{"compound": "Si₃₀C₁₀O₅₅H₃₀ supercell representing OSG (SiCOH) with 1 terminal methyl per 3 Si", "system": "reaction Si-O + HCl → Si-Cl + H-O of one molecule with one Si-O bond, single site picked for low TS energy, d(Si–O) = 1.62 Å, attacked Si coordination 4 O, leaving O coordination 2 Si, ∠Si–O–Si = 122°, results at the TS", "method": "r2SCAN+rVV10", "remark": "the glass is a bond-switching model", "imaginary-mode wavenumber with the rest of the host held rigid [cm⁻¹]": 99, "internuclear distance r between the attacked silicon and the leaving oxygen [Å]": 1.77, "d(Si–Cl) between the attacked atom and the Cl from the molecule [Å]": 2.65, "Cl–H distance (Cl from the molecule, H the transferred atom) [Å]": 1.67, "distance of the transferred hydrogen atom from the leaving oxygen atom [Å]": 1.10}
{"compound": "vitreous HfSiO₄", "system": "reaction Si-O + H2O → Si-OH + H-O of one molecule with one Si-O bond, saddle-point geometry for one typical bond, originally r(Si–O) = 1.62 Å, θ(Si–O–Si) = 133°, CN(attacked Si) = 4 O, CN(leaving O) = 2 Si", "method": "r2SCAN+rVV10", "remark": "a learned potential made the glass", "imaginary-mode wavenumber with the rest of the host held rigid [cm⁻¹]": 784, "internuclear distance r between the attacked silicon and the leaving oxygen [Å]": 1.93, "d(Si–O) between the attacked atom and the O from the molecule [Å]": 1.81, "O–H distance (O from the molecule, H the transferred atom) [Å]": 1.19, "distance of the transferred hydrogen atom from the leaving oxygen atom [Å]": 1.24}
{"compound": "hydrogenated amorphous silicon carbonitride (a-SiCN:H, 39 at.% H, Si₃₆N₂₂C₂₈H₅₄ cell)", "system": "reaction Si-CH3 + HF → Si-F + CH4 of one molecule with one Si-CH3 bond, at one 1.85 Å bond picked for a low product, with the attacked Si bonded to 2 N and 2 C, and the leaving C to 3 H and 1 Si at angles of 108°, 110° and 114° to the bond, at the transition state", "method": "r2SCAN+rVV10", "remark": "the glass is a bond-switching model; the highest of 2 saddles", "imaginary-mode wavenumber with the rest of the host held rigid [cm⁻¹]": 218, "internuclear distance r between the attacked silicon and the leaving carbon [Å]": 2.14, "d(Si–F) between the attacked atom and the F from the molecule [Å]": 2.67, "F–H distance (F from the molecule, H the transferred atom) [Å]": 1.56, "distance of the transferred hydrogen atom from the leaving carbon atom [Å]": 1.19}
{"compound": "fluorosilicate glass (SiOF) with 7% F (modelled as Si36F8O68)", "system": "reaction Si-F + H2 → Si-H + HF of one molecule with one Si-F bond, at one 1.59 Å bond picked as typical, with the attacked Si bonded to 1 F and 3 O, and the leaving F to 1 Si, at the transition state", "method": "r2SCAN+rVV10", "remark": "the glass is a bond-switching model", "imaginary-mode wavenumber with the rest of the host held rigid [cm⁻¹]": 833, "internuclear distance r between the attacked silicon and the leaving fluorine [Å]": 1.99, "interatomic distance from the attacked Si center to the attacking H of the reacting molecule [Å]": 1.67, "distance between the attacking H of the molecule and the transferred H [Å]": 0.97, "distance of the transferred hydrogen atom from the leaving fluorine atom [Å]": 1.21}